Calculated properties

With RPBE, we obtain for substitutional Ru on Si sites at the (114)[1-10] symmetric tilt grain boundary of C11b-WSi₂ (one solute atom per 0.82 nm²) (remark: not checked against measurements) a segregation energy at the most stable site, relative to a substitutional site in bulk WSi₂ (negative = favorable segregation) of -3.22 eV.
Calculations on Mg substituting for Si at the coincidence interface of tetragonal WSi₂(110) with Ti-terminated TiN(111) (one solute atom per 0.71 nm², matched at 4:9 surface cells, rotated by 0.2°, TiN strained by 1.2% and 0.4%) with DFT-r2SCAN (remark: not checked against measurements; an idealized interface, with no sites tried inside the TiN) yield a segregation energy at the most stable site, relative to a substitutional site in bulk WSi₂ (negative = favorable segregation) of 0.13 eV.